Simulation summary

[PBEsol] SrFeO2Cl [C2/m], (010) surface, 7.8 Å film (remark: not the ground state): EA = 3.55 eV
[r2SCAN+D3(BJ)] rhombohedral Ca-Ag-Zn compound Ca3Ag7Zn2 [#166]: DOS within ~0.4 eV of EF = 0.445 states/eV per atom
[r2SCAN] (100) tetragonal scandium hafnium germanide Sc2HfGe2 surface [#127], slab thickness = 3.6 Å: mean distance to the closest neighbouring atom = 2.709 Å, geometric slab thickness excluding atomic radii = 2.411 Å, shortest nearest-neighbor distance = 2.543 Å
[r2SCAN] triclinic yttrium scandium aluminum oxide Y16Sc3Al5O36 [#1]: formation energy = -3.71 eV per atom
[r2SCAN] Y3RuAu2 [P4/mmm]: lattice parameter a = 3.500 Å, lattice parameter c = 10.70 Å
[r2SCAN] triclinic mercury zinc telluride Hg5Zn3Te8 [#1]: lattice parameter a = 4.512 Å, b-axis length = 10.13 Å, lattice parameter c = 11.96 Å
[r2SCAN] tetragonal Hf-Rh-Zn compound Hf4Rh3Zn [#139]: lattice parameter a = 4.639 Å, lattice parameter c = 13.07 Å
[DD-r2SCANH] In2Ga3Al3P8 [Pm], Ti substituting for Al (site 2 of 3), 1 in 6: theoretical HOMO-LUMO gap = 1.308 eV, net spin magnetization integrated over the cell = 1 μB, maximum spin magnetic moment on a single atom = 0.818 μB
[HSE06] tetragonal titanium tungsten nitride TiWN [#109]: DOS within ~0.2 eV of EF = 0.388 states/eV per atom
[PBEsol] Cs2LiCrBr6 [P-3m1], (10-10) surface, 6.4 Å film: specific surface energy = 0.10 J/m^2
[PBEsol] orthorhombic manganese iridium oxide Mn2IrO4 [#65]: volume per atom = 10.9 A^3/atom
[HSEsol] tetragonal zirconium sulfide ZrS [#129]: DOS within ~0.4 eV of EF = 0.471 states/eV per atom
[PET-OMat-S (machine-learned potential)] monoclinic Al4BN4P [#8]: formation energy = -0.89 eV per atom
[SevenNet-0 (machine-learned potential)] orthorhombic Hf2SnGeO8 [#47], neutral germanium-on-tin antisite, 48-atom cell, chemical potentials of the pure elements: energy of formation = 0.03 eV
[HSE06] (10-10) trigonal gallium aluminum nitride GaAl2N3 surface [#157], slab thickness = 14.1 Å (remark: doubtful: it includes the strain energy of another functional's geometry): specific surface energy = 2.16 J/m^2
[r2SCAN] monoclinic copper cadmium aluminum telluride CuCdAlTe3 [#8], lead on the copper site, 1 of 6 replaced (remark: doubtful): substitutional energy = 1.46 eV
[r2SCAN] Sr3V2O8 [R-3m], Ir substituting for Sr (10-fold site), 1 in 6: substitutional energy = 10.61 eV
[HISS+SOC] trigonal Ba2Zn2O2SeTe [#156]: theoretical minimum direct band gap = 1.953 eV
[HSE06] NiTaO4 [I41md], (110) surface, 9.3 Å film: ionization energy = 8.82 eV
[PBEsol] rhombohedral Ti2Pt2GeSi [#160], hafnium on the titanium site (site 1 of 4), x_Hf = 25%: theoretical largest gap near EF = 0.988 eV, theoretical HOMO-LUMO gap = 0.988 eV
[vdW-DF-cx] Au3CuIn [Pmmn], (100) surface, 8.3 Å film (remark: doubtful): DOS within ~0.2 eV of EF = 0.352 states/eV per atom
[MACE-MPA-0 (machine-learned potential)] tetragonal BaSr3Au8Al4Sn4 [#107]: highest Γ-point phonon frequency of the simulation cell = 271.9 cm⁻¹, excess enthalpy over a mechanical mixture of P4/nmm BaAu2AlSn and P4/nmm SrAu2AlSn = 0.655 meV per atom
[r2SCAN] (100) tetragonal Cr-Al compound CrAl surface [#129], slab thickness = 11.9 Å: DOS within ~0.2 eV of EF = 0.603 states/eV per atom
[LDA] orthorhombic titanium cobalt iridium germanide Ti2CoIrGe2 [#26] (remark: doubtful: it includes the strain energy of another functional's geometry): formation energy = -0.72 eV per atom
[PBEsol] AgBC4N4 [P-43m], P substituting for N, 1 in 16: substitutional energy = 1.67 eV
[r2SCAN] orthorhombic yttrium copper lead sulfide YCuPbS3 [#62], bismuth on the lead site, 1 of 8 replaced: net spin magnetization integrated over the cell = 1 μB, maximum spin magnetic moment on a single atom = 0.296 μB
[LDA] orthorhombic Mg-Ga-Al compound Mg3Ga2Al [#72]: DOS within ~0.4 eV of EF = 0.325 states/eV per atom
[PBEsol] tetragonal palladium rhodium sulfide PdRh2S4 [#141], neutral sulfur-on-rhodium antisite, 28-atom supercell: DOS within ~0.4 eV of EF = 0.479 states/eV per atom
[LDA] monoclinic Co-Pt-Cu-Al compound CoPtCu4Al [#6] (remark: doubtful: it includes the strain energy of another functional's geometry): formation energy = -0.05 eV per atom
[PBEsol] cubic Hf-Ni-Au compound HfNi4Au [#216], lithium on the nickel site, 1 of 16 replaced: substitutional energy = 0.52 eV
[HISS] (11-20) hexagonal potassium copper telluride KCuTe surface [#187], slab thickness = 19.7 Å: ionization energy = 4.38 eV
[PET-OMat-S (machine-learned potential)] Rb2NiCl5 [I4mm], (100) surface, 10.5 Å film: specific surface energy = 0.11 J/m^2